Q: What does AM05 give for CuNi₃V₄O₁₄ in P1, No. 1 (remark: doubtful: it includes the strain energy of another functional's geometry)?
A: The energy of mixing ΔE_mix (reference states: Cu₂V₂O₇ and Ni₂V₂O₇, both in space group C2/c) is -0.151 meV/atom.